Formula  Symmetry  System  Theory  Remark  Result
reaction Ru(Me-amd)2(CO)2(g) + 2 AlH3(N(CH3)3)(g) → Ru(s) + 2 AlH2(Me-amd)(g) + 2 N(CH3)3(g) + 2 CO(g) + H2(g)  -  Me-amd: N,N'-dimethylacetamidinate  r²SCAN+rVV10//rev-vdW-DF2  this method missed its lab check, putting depositions too far uphill  reaction energy without zero-point or thermal corrections 0.80 eV; reaction free energy at 200 °C with each gas at 1 bar -2.28 eV; reaction free energy at 300 °C with each gas at 1 bar -2.86 eV; reaction free energy at 400 °C with each gas at 1 bar -3.43 eV
GaSb (gallium antimonide)  F-43m  (111) coherent twin boundary, a rotation twin, with 10×10²⁰ free holes per cm³  LDA on r²SCAN geometries  not checked against measurements  fault energy per unit area 21.4 mJ/m²
Si(100)-(2×1) with every dimer capped by one OH and one H, the OH groups aligned on one side of the row  -  surface Si atom (bonded to H and 2 Si, and to C of the adsorbate; 1.4 Å below the adsorbate-free surface's top heavy atom) beside reacted CO (inserted into a surface Si-Si bond), coverage 0.85 per nm²  r²SCAN+rVV10  other products may be lower  silicon–hydrogen bond length 1.49 angstrom; internuclear distance of the silicon-silicon bond 2.35 angstrom; Si–C bond length to the adsorbate 1.94 angstrom
hydroxylated α-cristobalite SiO2(101) (4.9 single silanols/nm²)  -  reaction BuSH → SBu* + H* (by S-H scission, opening one of the surface's Si-O bonds; BuSH = butanethiol), 1.63 nm² cell  r²SCAN+rVV10  this method missed its lab check on barriers  activation energy from the adsorbed state 1.86 eV; transition-state energy relative to the separated reactants 1.16 eV
hydroxylated monoclinic HfO2(-111) surface (2.3 terminal OH/nm², 2.3 bridging OH/nm²)  -  O atom (in C6H18HfN3O3; bonded to C, O and Hf) of the adsorbed product of the step O-Hf(NMe2)3* + O3 → O-Hf(NMe2)2(NMeCH2-OOOH)* (earlier: Hf(NMe2)4 binds at O-H and loses NMe2 as HNMe2), coverage 0.76 per nm²  r²SCAN+rVV10  the product may have lower forms  oxygen–carbon bond length 1.45 angstrom; internuclear distance of the oxygen-oxygen bond 1.49 angstrom; oxygen–hafnium bond length 2.36 angstrom; Δz above the uppermost heavy atom of the adsorbate-free surface 1.8 angstrom
an adlayer of (CH3)3CN on Mo(321)  -  1.67 nm² cell  RPBE//rev-vdW-DF2  not checked against measurements; a forced packing, past saturation  coverage-dependent average formation energy per adsorbate, θ = 4.8 nm⁻², relative to CH4, NH3 and H2 in the gas phase 4.03 eV; coverage-dependent average formation energy per adsorbate, θ = 5.4 nm⁻², relative to CH4, NH3 and H2 in the gas phase 4.62 eV
single gas-phase pair of neutral Ta atoms  -  lowest electronic state found  scalar-relativistic r²SCAN  -  HOMO energy at 0.4 Å -3.44 eV; HOMO energy at 0.45 Å -3.16 eV; HOMO energy at 0.5 Å -2.13 eV; HOMO energy at 0.6 Å -4.81 eV; HOMO energy at 0.7 Å -5.07 eV; HOMO energy at 0.8 Å -5.94 eV
GaAs (gallium arsenide)  -  Si_{Ga}–Vac_{Ga}, charge -2, atom: As with 1 Si at 2.36 Å and 2 Ga at 2.46 Å, 2.3 Å from the defect  PBEsol ΔSCF on r²SCAN geometries  such values missed their lab check; one k-point can split like atoms by about 0.3 eV  As 3d BE shift vs. pristine crystal -0.65 eV
amorphous InGaZnO_x (In/Ga/Zn molar ratio 1/1/2)  -  O atom (neighbours Zn at 1.92 Å (which has 4 O), In at 2.13 Å (5 O), Ga at 2.16 Å (4 O), In at 2.21 Å (6 O); 2.45 Å from the defect) at an O vacancy (charge 0; the missing O was bonded to 2 Ga and 1 Zn; nearest metals Ga at 1.6 Å, Ga at 1.6 Å, Zn at 2.4 Å, Zn at 3.2 Å and Zn at 3.6 Å)  HSE06 ΔSCF on r²SCAN geometries  not checked against measurements; a learned potential made the glass  ΔBE(O 1s) relative to the O mean in the defect-free film 0.29 eV
VN/Hf0.5Zr0.5O2/VN capacitor (polar Pca2_1 (001) film, (110) electrodes, short-circuited)  -  8 cation planes thick, ordered alloy, rock-salt VN strained to fit the film, single domain, polarization counted from cubic fluorite  spin-polarized r²SCAN+rVV10 on geometries relaxed without spin  the same calculation in r2SCAN+rVV10 missed its lab check; the electrode is strained by up to 6.4%; an electrode reconstructed; an interface reacted; includes any change in the interface's bonding  ΔΦB for electrons (P away from electrode − P toward electrode) 0.34 eV
amorphous Al2O3 with 7.2 OH per nm²  -  Si atom (bonded to 4 F, and to O of the surface) of intact adsorbed SiF4, coverage 0.90 per nm²  PBEsol ΔSCF on r²SCAN+rVV10 geometries  not checked against measurements; one small patch, and a learned potential made the glass; the surface is metastable, as it has a lower form; a bond of the surface opens  Si 2p3/2 CLS relative to Si coordinated to 4 F in an isolated SiF4 molecule -2.41 eV
the gas-phase reaction AuMe3(vtms) → AuMe3 + SiMe3(vinyl)  -  vtms: vinyltrimethylsilane  ωB97M-V//PBE0-D3(BJ)  this method missed its lab check  bond dissociation enthalpy at 298 K 89.9 kJ/mol; reaction free energy at 298 K and 1 bar 29 kJ/mol; reaction free energy at 500 K and 1 bar -11 kJ/mol; reaction free energy at 700 K and 1 bar -51 kJ/mol